Si on Zr's site next to Ti on Zr's site in monoclinic ZrO2 (P21/c) (charge -1, spin 1/2, about C1 symmetry, nucleus: Zr with 7 O at 2.06 to 2.29 Å, 3.34 Å from the atom with the most spin) was studied in r²SCAN on HSE06 geometries, where its net spin within the atom's Voronoi cell equals 0.006 electrons.
Within r²SCAN on HSE06 geometries, a nearest-neighbor Ta$_{Hf}$–Ca$_{Hf}$ pair in m-HfO$_{2}$ (charge -2, spin 1/2, about C1 symmetry, nucleus: O with 1 Ta at 2.04 Å and 2 Hf at 2.06 to 2.12 Å, 2.04 Å from the atom with the most spin) is found to have a net spin within the atom's Voronoi cell of 0.037 electrons.